First-principles data

With r²SCAN, we obtain for Y4Sc3 in I4/mmm a DOS within ~0.2 eV of EF of 1.672 states/eV per atom.
Calculations on the (110) surface of CaIn3Bi2 in C2/c (11.2 Å film) with WC yield a DOS within ~0.2 eV of EF of 0.290 states/eV per atom.
With LDA, we obtain for tetragonal Mn3Cr2V in P4/mmm a DOS within ~0.2 eV of EF of 1.405 states/eV per atom.
Calculations on the (110) surface of tetragonal In4CuY5 in P4/mmm (t_film = 7.4 Å) with r²SCAN yield a DOS within ~0.2 eV of EF of 0.698 states/eV per atom.